Calculated properties

Ni2NBr (space group P3m1) was studied in DFT-PBE, where its DOS within ~0.2 eV of E_F equals 0.972 states/eV per atom.
intermetallic NiCuAl4 (space group P4/mmm) was studied in DFT-PBE (remark: doubtful: the k-mesh, or the interpolation on it, may be too coarse), where its DOS within ~0.2 eV of E_F equals 0.339 states/eV per atom.
TaN (space group P63/mmc) (-0.5% biaxial strain in the (11-20) plane) was studied in DFT (LDA), where its DOS within ~0.2 eV of E_F equals 0.171 states/eV per atom and its Fermi-surface average of v_F equals 4.197 10⁵ m/s.
YReOs2Si2 (space group Cmmm) (at 4.5 GPa) was studied in r²SCAN+rVV10, where its DOS within ~0.2 eV of E_F equals 0.640 states/eV per atom.